Calculated properties

[MS2] iron (Fe) (#225), substitutional Cu atom (Cu_Fe), 1 in 27 (remark: doubtful): density of states within about 0.4 eV of the Fermi energy = 1.474 states/eV per atom
[DFT (LDA)] YLuN2 (P4/mmm), (110) surface, 7.1 Å film: conduction band minimum below the vacuum level = 3.31 eV